When P_{Te} in Sr₂OTe (P4/nmm, no. 129) (1 of 8 replaced) is calculated with r2SCAN+rVV10, the total magnetic moment per cell is 1 μB.
We ran r2SCAN+rVV10 on Va_{Re}⁰ in ReCoSr₂O₆ (P2₁/c, no. 14) (cell size N_atoms = 40) (remark: not the ground state) and found that its total magnetic moment per cell is 14.99 μB and its highest spin magnetic moment among all atomic sites is 2.857 μB.
We ran r2SCAN on Ir substituting for Si in Si2CN4 (Aea2) (25% Ir) and found that its total magnetic moment per cell is 1 μB and its highest spin magnetic moment among all atomic sites is 0.407 μB.
When Sn_{In} (site 1 of 2) in In₃NiSc₄ (P4/mmm, no. 123) (1 of 12 replaced) is calculated with r2SCAN+rVV10 (remark: doubtful), the total magnetic moment per cell is 4.499 μB.
We ran r2SCAN+D3(BJ) on Bi_{Zr} in ZrGe₂O₆ (C2/c, no. 15) (1 of 4 replaced) and found that its total magnetic moment per cell is 1 μB and its highest spin magnetic moment among all atomic sites is 0.183 μB.
When Hf_{Sc} in wolframite-type scandium orthotantalate (1 of 4 replaced) is calculated with r2SCAN+rVV10, the total magnetic moment per cell is 0.955 μB and the highest spin magnetic moment among all atomic sites is 0.112 μB.
When As substituting for O in rock-salt CaO (Fm-3m) (1 in 16) is calculated with r2SCAN, the total magnetic moment per cell is 1 μB and the highest spin magnetic moment among all atomic sites is 0.467 μB.
We ran CAM-B3LYP on N_{S} in VNa₃O₃S (R3c, no. 161) (1 of 4 replaced) and found that its total magnetic moment per cell is 1 μB.
We ran PBEsol on a neutral Zn vacancy (next to 4 Te) in Cd4Zn4S5Te3 (P3m1) (48-atom cell) (remark: doubtful: the moment doesn't fit the electron count, so bands are partly filled on this k-mesh) and found that its total magnetic moment per cell is 0.532 μB and its highest spin magnetic moment among all atomic sites is 0.045 μB.
We ran rev-vdW-DF2 on Ni substituting for Mg in zinc-blende MgSe (F-43m) (1 in 27) and found that its total magnetic moment per cell is 1.999 μB and its highest spin magnetic moment among all atomic sites is 1.232 μB.
When Au_{Ti} in orthorhombic perovskite barium metatitanate (1 of 6 replaced) is calculated with LDA+U (remark: doubtful: the moment doesn't fit the electron count, so bands are partly filled on this k-mesh), the total magnetic moment per cell is 0.777 μB and the highest spin magnetic moment among all atomic sites is 0.275 μB.
We ran WC on Br substituting for N in zinc-blende GaN (F-43m) (1 in 16) (remark: doubtful: the moment doesn't fit the electron count, so bands are partly filled on this k-mesh) and found that its total magnetic moment per cell is 0.518 μB and its highest spin magnetic moment among all atomic sites is 0.016 μB.